First-principles data

With DFT-PBEsol, we obtain for Sc3HfC2Sb2 (space group P3m1) a bulk modulus B0 of 115 GPa.
Calculations on BaCaRuAlO6 (space group F-43m) with DFT-HSE06 (remark: not the ground state) yield a volume of 11.5 Å³ per atom.
Calculations on TiNiAl2(110) (space group P4/mmm) (4.0 Å thick) with DFT-HSE06 yield a calculated band gap of 0.00 eV.
Calculations on Ca3Ni2Sn4(010) (space group C2/m) (4.6 Å thick) with DFT-HSE06 yield an average DOS within approximately ±0.2 eV of the Fermi level of 0.525 states/eV per atom.
Calculations on Re_Mo in MoN (space group P3m1) (1/18 substitution) with DFT-HSE06 yield a substitution energy of 1.94 eV.
Calculations on a (11-20) film of Sc4InAl (about 7 Å thick) with DFT (LDA) yield an average DOS within approximately ±0.2 eV of the Fermi level of 1.423 states/eV per atom.
With DFT-r2SCAN, we obtain for a neutral Zr vacancy in Zr6CN2 (space group P-31m) (27-atom cell) an average DOS within approximately ±0.4 eV of the Fermi level of 0.722 states/eV per atom.
With HSE12s, we obtain for the (11-20) surface of In3Al2PSb4 (space group R3m) (8.8 Å film) an electron affinity χ of 3.81 eV.
Calculations on neutral Sn_Ge (site 7 of 9) in Sn5Ge9Si2 (space group Cm) (vs. pure elements, 48 atoms/cell) with DFT-HSE06 (remark: doubtful: it includes the strain energy of another functional's geometry) yield an energy of formation of -0.01 eV.
With DFT-r2SCAN, we obtain for Y3SnC (space group R-3m) a unit-cell edge length a of 6.911 Å and a lattice constant c of 8.462 Å.
With DFT-r2SCAN, we obtain for the (10-10) surface of Zr3Ir2RhGa3 (space group P-62m) (12.4 Å film) a ⟨dNN⟩ of 2.625 Å, a height difference between the highest and lowest nuclei in the film of 10.67 Å and a shortest nearest-neighbor distance of 2.551 Å.
With r2SCAN+D3(BJ), we obtain for a sheet of W2S3Te (space group C2/m) (thickness 1 layer) a ⟨dNN⟩ of 2.455 Å, an out-of-plane distance between the outermost atoms of 3.498 Å, a unit-cell edge length a of 3.261 Å and a lattice constant b of 5.609 Å.